Simulation summary

* gaseous NbMe5⁻, doublet, anion of: pentamethylniobium: ωB97X-D3(BJ) shortest Nb-C distance (center to ligand) 2.196 Å, longest Nb-C distance (center to ligand) 2.242 Å, smallest C-Nb-C angle 81 degrees, largest C-Nb-C angle 141 degrees
* 4H-SiC, Si-site P neighboring the O interstitial (P<sub>Si</sub>–O<sub>i</sub>), 4H polytype, charge 0, spin 1/2, on the hexagonal site of Si, about Cs symmetry, nucleus: C with 4 Si at 1.88 to 1.89 Å, 4.43 Å from the atom with the most spin, mean of 2 alike: DD-PBE0 on HSE06 geometries (remark: this charge is never the stable one) isotropic ¹³C hyperfine coupling a 19.1 MHz, axial ¹³C hyperfine coupling b (A∥ = a + 2b) 0.90 MHz, net spin on the atom (in its Voronoi cell) 0.010 electrons
* SiO<sub>2</sub>/Si(110) stack, Si atom (bonded to 3 O at 1.60 to 1.65 Å and 1 Si at 2.31 Å; 1.3 Å from the defect's centre; 2.1 Å into the amorphous SiO2 from the interface) at an O vacancy (charge 0; 2.5 Å into the amorphous SiO2 from the interface) in a stack: r2SCAN ΔSCF on HSE06 geometries (remark: atoms' shifts narrowly missed their lab check; one small model of the interface; the frozen core made Si's shifts 12% too large in test molecules) core-level Si 2p binding-energy shift (relative to the same atom without the defect) -0.82 eV
* reaction [Ga(H<sub>2</sub>O)<sub>6</sub>]³⁺ + C<sub>2</sub>F<sub>3</sub>O<sub>2</sub>⁻ ⇌ [Ga(C<sub>2</sub>F<sub>3</sub>O<sub>2</sub>)(H<sub>2</sub>O)<sub>5</sub>]²⁺ + H<sub>2</sub>O in aqueous solution, ligand, in any protonation state: trifluoroacetate: ωB97M-V/SMD//B3LYP-D4 with no outer waters (remark: this method missed its lab check; the method's mean absolute error on like measurements is 8.1 log units) log10 of the binding constant at 25 °C 6.2, standard Gibbs energy of reaction at 25 °C -35.7 kJ/mol
* polar orthorhombic ZrO<sub>2</sub> (space group 29) with a cation-site Ce fraction of 6.25%, σ = 0, Zr<sub>30</sub>Ce<sub>2</sub>O<sub>64</sub> SQS (one configuration), homogeneous P reversal through Pbcm, O anions traversing the metal planes: r²SCAN (remark: not checked against measurements) switching barrier 142.1 meV per formula unit, energy of the reversed state relative to the start, with the dopants left in place -0.1 meV per formula unit, spontaneous polarization (half the charge switched along c) 69.7 μC/cm²
* gaseous BH3(OMe2)⁺, doublet, cation of: (dimethyl ether)trihydridoboron: ωB97X-D3(BJ) highest Hirshfeld spin population on one lone H on the central B 0.25, Hirshfeld spin population on the dimethyl ether ligand 0.11
* reaction Ir(CH2CHCHCH2)Cp(g) + 9 (CH3)2NNH2(g) → Ir(s) + 9 CH3NCH2(g) + 9 HCN(g) + 29/2 H2(g): CCSD(T) with measured sublimation enthalpies reaction enthalpy at 298 K 9.40 eV
* H interstitial near the Si<sub>4</sub>O<sub>5</sub>N<sub>2</sub>–Si(001) interface, 1.3 Å into the Si from interface 1, bonded to 1 Si at charge +1, bonded to 1 Si at charge -1, Fermi level at the VBM of Si, against H2 molecules: HSE06 (remark: one site in one model; includes a wider rearrangement of the stack; its depth differs with its charge; not checked against measurements) formation energy (charge +1) -0.14 eV
* AlAs, Al-site Ba (Ba<sub>Al</sub>): DD-RSH-CAM distance from the Ba atom to its nearest neighbour, As (charge +1) 2.96 Å, displacement of the Ba atom from the lattice site (charge +1) 1.19 Å, distance from the Ba atom to its nearest neighbour, As (charge 0) 2.92 Å, displacement of the Ba atom from the lattice site (charge 0) 1.03 Å, distance from the Ba atom to its nearest neighbour, As (charge -1) 2.94 Å, displacement of the Ba atom from the lattice site (charge -1) 0.87 Å
* uncovered W(110) vs. NH<sub>2</sub>/NH-terminated amorphous Si<sub>3</sub>N<sub>4</sub> (4.3 and 4.3 per nm² respectively), initial uptake of dicarbonyl(methylcyclopentadienyl)(nitrosyl)molybdenum after the inhibitor (dimethylamino)trimethylsilane (100 Pa; a full layer wherever it stays), precursor supplied at 10 Pa: transition-state theory on optB88-vdW//r2SCAN+rVV10 (no better than guessing on published processes) (remark: r2SCAN+rVV10 missed its lab check on sticking probabilities; first steps on ideal surfaces, not a film's selectivity; one patch of a glass that a learned potential made; the slab has a lower form; this approach missed its lab check on selectivity; uptake on W(110) is rough) log10 of the uptake rate on W(110) over that on Si3N4 (150 °C) 2.6, log10 of the uptake rate on W(110) over that on Si3N4 (250 °C) 2.0, log10 of the uptake rate on W(110) over that on Si3N4 (350 °C) 1.7
* amorphous InGaZnO_x (In/Ga/Zn molar ratio 5/1/6), hydroxyl's O at interstitial H (charge -1; with two electrons trapped on metals): r2SCAN ΔSCF (remark: a learned potential made the glass; without the cell's charged background, about 0.2 eV higher per unit of positive charge; most sites may ionize in a larger cell; some sites aren't minima in HSE06; most sites include a lasting rearrangement of the glass; most sites are probably less stable than at charge +1) core-level O 1s binding-energy shift (relative to its element's mean in the defect-free film, mean over 16 sites) 1.11 eV, core-level O 1s binding-energy shift (relative to its element's mean in the defect-free film, lowest of 16 sites) 0.31 eV, core-level O 1s binding-energy shift (relative to its element's mean in the defect-free film, highest of 16 sites) 2.41 eV, core-level O 1s binding-energy shift (relative to its element's mean in the defect-free film, mean over the 4 sites where it's bonded to 2 In and 1 Zn) 1.28 eV, core-level O 1s binding-energy shift (relative to its element's mean in the defect-free film, mean over the 5 sites where it's bonded to 1 In and 1 Zn) 0.55 eV, core-level O 1s binding-energy shift (relative to its element's mean in the defect-free film, mean over the 4 sites where it's bonded to 1 In and 2 Zn) 1.71 eV
* gaseous TaCl4(NHMe), name: tetrachloro(methylamido)tantalum: ωB97M-V without VV10//ωB97X-D3(BJ) (remark: not checked against measurements) mean static electronic polarizability 18.4 Å³
* OH-covered a-InGaZnO<sub>4</sub> with 6.9 OH nm⁻², reaction O-AlCl2* + H2O → O-AlCl(OH)* + HCl (co-reactant's ligand exchange; following O-H* + AlCl3 → O-AlCl2* + HCl; the grafted Al is bonded to one O and one OH of the surface), periodic surface cell, 1.16 nm²: r2SCAN+rVV10 (remark: not checked against measurements; one patch of a glass that a learned potential made) adsorption energy before reaction (negative if bound) -0.98 eV, reaction energy (from the separated reactants to the separated products) 0.40 eV, reaction energy (from the separated reactants to the separated products, at the best site found) 0.24 eV, reaction energy (from the separated reactants to the adsorbed products, before desorption) -0.14 eV, desorption energy of the gaseous product 0.53 eV
* zinc-blende SiGe (F-43m), C migration by the interstitial mechanism, an ordered alloy, path: the lowest for long-range travel, charge 0: HSE06 (remark: not checked against measurements) lowest principal value of the saddle's elastic dipole less the ground state's orientation average (positive if it expands the crystal) -11.1 eV, middle principal value of the saddle's elastic dipole less the ground state's orientation average (positive if it expands the crystal) -0.5 eV, highest principal value of the saddle's elastic dipole less the ground state's orientation average (positive if it expands the crystal) 6.1 eV
* O at an interstitial site in amorphous In-Ga oxide (In:Ga = 1:5 at. ratio), defect of charge -1, O–Ga, O–In and O–In bonds 2.14, 2.20 and 2.22 Å long, respectively: r²SCAN (remark: a learned potential made the glass) Bader charge of that O -0.87 e
* amorphous gallium-zinc oxide (1:5 Ga:Zn), O atom (bonded to 4 Zn; 2.83 Å from the defect) at an O vacancy (charge +2; the missing O was bonded to 4 Zn; nearest metals Zn at 1.9 Å, Zn at 2.4 Å, Zn at 2.7 Å, Zn at 2.8 Å and Ga at 3.1 Å): LAK on r2SCAN geometries (remark: such values missed their lab check; a learned potential made the glass; includes a lasting rearrangement of the glass) quadrupole coupling C_Q of ¹⁷O 3.99 MHz
* cubic GaAs (F-43m, no. 216), interstitial Ni at the Ga core of the 30° Shockley partial, Burgers vector 1/6⟨112⟩, line along ⟨110⟩, glide plane (111), core structure: glide set, with its core atoms paired along the line, one defect per 16.0 Å of line: r²SCAN (remark: this method missed its lab check in Si) binding energy to the dislocation (positive if they attract, charge 0) 0.59 eV, binding energy to the dislocation (positive if they attract, charge +1) 0.65 eV
* SiCl* → Cl* + Si* on Ni(111): harmonic transition-state theory on rev-vdW-DF2 (remark: this method missed its lab check on barriers) log10 of the forward rate constant in s⁻¹ (200 °C) 5.9, log10 of the forward rate constant in s⁻¹ (300 °C) 7.1, log10 of the forward rate constant in s⁻¹ (400 °C) 7.9, log10 of the backward rate constant in s⁻¹ (300 °C, per site at unit coverages) 7.7
* Ti substituted for Si at the (131) twin boundary in TiSi<sub>2</sub> (C54 structure), 1.37 solutes/nm², a < b < c setting: LAK + Landauer transport (remark: the same calculation in r2SCAN missed its lab check on pure metals' clean boundaries; may not be converged) specific resistance added to the clean boundary's -0.040 fΩ m², specific resistance 1.87 fΩ m², mean electron reflection probability 54.0 %, Landauer conductance per area 0.2890 ×10¹⁵ S/m²
* Fe (Im-3m), C trapped at a vacancy, ferromagnetic, C next to 5 Fe: RPBE Bader charge of C -0.95 e, Bader volume of C 9.8 Å³, magnetic moment of C 0.17 μB, change in total magnetic moment from the perfect crystal -1.2 μB
* CCCHCHCHO* + O* → CCCHCCHO* + OH* on Cu(111): r2SCAN+rVV10//rev-vdW-DF2 (remark: not checked against measurements) reaction energy (each species adsorbed separately) -0.34 eV
* free pair of neutral aluminum and lanthanum atoms, lowest-lying electronic state obtained: scalar-relativistic r2SCAN energy of the next electron configuration found above the lowest (0.8 Å apart) 0.10 eV, energy of the next electron configuration found above the lowest (0.9 Å apart) 0.12 eV, energy of the next electron configuration found above the lowest (1 Å apart) 0.53 eV, energy of the next electron configuration found above the lowest (1.2 Å apart) 0.57 eV, energy of the next electron configuration found above the lowest (1.3 Å apart) 0.54 eV, energy of the next electron configuration found above the lowest (1.4 Å apart) 0.97 eV
* Si-Si bond-breaking attack of HF<sub>2</sub>⁻(aq) on the Si(OH)F<sub>2</sub>-SiH<sub>3</sub> cluster model of silicon, 3 additional explicit H₂O, etchant at 1 mol L⁻¹, associative reaction path: ωB97M-V/SMD//B3LYP-D4 (remark: this method missed its lab check) gas-phase electronic part of the Gibbs energy barrier at 25 °C 91.9 kJ/mol, continuum solvation part of the Gibbs energy barrier at 25 °C -23.8 kJ/mol, zero-point part of the Gibbs energy barrier at 25 °C -6.8 kJ/mol, thermal enthalpy part of the Gibbs energy barrier at 25 °C -1.9 kJ/mol, entropic (-TΔS) part of the Gibbs energy barrier at 25 °C 2.7 kJ/mol
* gaseous Ir(PH3), name: (phosphine)iridium: ωB97M-V without VV10//ωB97X-D3(BJ) dipole moment 0.47 D